First-principles data

formula, space group, case, lab value, method, result
zirconium indium antimonide ZrIn31Sb32, No. 215, -, -, r²SCAN+rVV10, crystal density 5.64 g/cm^3; energy relative to the most stable decomposition products 31 meV per atom; atomisation energy per atom 2.96 eV/atom; Fermi-level density of states 0.01 per eV per atom
intermetallic Mn2Pd4InSn, No. 166, -, -, r²SCAN, crystal density 9.82 g/cm^3; energy relative to the most stable decomposition products -4 meV per atom; atomisation energy per atom 4.11 eV/atom; Fermi-level density of states 0.37 per eV per atom
PbLa2Te4, I-42d, -, -, r²SCAN, crystal density 7.07 g/cm^3; energy relative to the most stable decomposition products 41 meV per atom; atomisation energy per atom 4.27 eV/atom
intermetallic V4W3Al, No. 160, -, -, r²SCAN, crystal density 11.20 g/cm^3; energy relative to the most stable decomposition products 61 meV per atom; atomisation energy per atom 5.90 eV/atom; Fermi-level density of states 0.74 per eV per atom
gallium vanadium oxide GaV3O9, No. 15, -, -, r²SCAN+U, crystal density 3.12 g/cm^3; energy relative to the most stable decomposition products 7 meV per atom
Nb36PdGa17C18, P-6m2, -, -, r²SCAN, crystal density 7.73 g/cm^3; energy relative to the most stable decomposition products 12 meV per atom; atomisation energy per atom 6.44 eV/atom; Fermi-level density of states 0.43 per eV per atom
actinium tin telluride Ac2SnTe, No. 141, -, -, r²SCAN+rVV10, crystal density 7.48 g/cm^3; energy relative to the most stable decomposition products -16 meV per atom; atomisation energy per atom 4.82 eV/atom; Fermi-level density of states 0.14 per eV per atom
beta-zirconium oxide phosphate, -, -, -, r²SCAN, crystal density 3.73 g/cm^3; energy relative to the most stable decomposition products -26 meV per atom; atomisation energy per atom 6.45 eV/atom
strontium magnesium zirconium oxide Sr23MgZr4O32, No. 8, ISPIN = 1, -, r²SCAN, crystal density 4.68 g/cm^3; atomisation energy per atom 5.75 eV/atom
Ba3MoN3, P63/m, -, -, r²SCAN, crystal density 5.31 g/cm^3; energy relative to the most stable decomposition products 20 meV per atom; atomisation energy per atom 4.64 eV/atom; Fermi-level density of states 0.13 per eV per atom
intermetallic Rb2Bi3, No. 71, -, -, r²SCAN, crystal density 6.29 g/cm^3; energy relative to the most stable decomposition products 39 meV per atom; atomisation energy per atom 2.04 eV/atom; Fermi-level density of states 0.31 per eV per atom
Cd15Be8AuO24, P1, -, -, r²SCAN, crystal density 6.70 g/cm^3; energy relative to the most stable decomposition products 115 meV per atom; atomisation energy per atom 4.13 eV/atom
barium tin arsenide Ba2SnAs2, No. 14, -, -, r²SCAN+rVV10, crystal density 5.44 g/cm^3; energy relative to the most stable decomposition products 12 meV per atom; atomisation energy per atom 3.91 eV/atom
AsTeSe4, C2/m, -, -, r²SCAN+D3, crystal density 5.76 g/cm^3; energy relative to the most stable decomposition products 70 meV per atom; Fermi-level density of states 0.45 per eV per atom
tin thiohypodiphosphate, No. 148, -, Sn2P2S6 (Pc): density 3.56 g/cm³, r²SCAN+rVV10, crystal density 3.39 g/cm^3; energy relative to the most stable decomposition products 65 meV per atom; atomisation energy per atom 3.61 eV/atom
Mn7Ru3, P21, -, -, r²SCAN, crystal density 7.91 g/cm^3; energy relative to the most stable decomposition products 32 meV per atom; atomisation energy per atom 4.26 eV/atom; Fermi-level density of states 0.48 per eV per atom
kesterite AgCuZnSnSe4, -, -, -, r²SCAN+rVV10, crystal density 5.72 g/cm^3; energy relative to the most stable decomposition products 16 meV per atom; atomisation energy per atom 3.32 eV/atom
Cr3Si-type Mo3Os, -, -, density 13.1 g/cm³ (approximate), r²SCAN, crystal density 12.94 g/cm^3; energy relative to the most stable decomposition products 26 meV per atom; atomisation energy per atom 6.24 eV/atom; Fermi-level density of states 0.91 per eV per atom
Sr3Ni6As4P2, No. 71, -, -, r²SCAN, crystal density 6.23 g/cm^3; energy relative to the most stable decomposition products 37 meV per atom; atomisation energy per atom 4.22 eV/atom; Fermi-level density of states 0.60 per eV per atom
titanium indium oxide Ti3InO, No. 63, -, -, r²SCAN, crystal density 6.12 g/cm^3; energy relative to the most stable decomposition products 27 meV per atom; atomisation energy per atom 5.12 eV/atom; Fermi-level density of states 0.49 per eV per atom
tetragonal yttrium pyrogermanate, -, -, -, r²SCAN, crystal density 5.01 g/cm^3; energy relative to the most stable decomposition products 8 meV per atom; atomisation energy per atom 6.11 eV/atom
Ga2Si2O7, No. 14, -, -, r²SCAN+rVV10, crystal density 4.28 g/cm^3; energy relative to the most stable decomposition products 27 meV per atom; atomisation energy per atom 5.82 eV/atom
Li4Cr3Ti3V2O16, No. 8, -, -, r²SCAN, crystal density 4.11 g/cm^3; energy relative to the most stable decomposition products 34 meV per atom; atomisation energy per atom 5.80 eV/atom
GeSb4Se8, F-43m, -, -, r²SCAN+rVV10, crystal density 5.20 g/cm^3; energy relative to the most stable decomposition products 36 meV per atom; atomisation energy per atom 3.09 eV/atom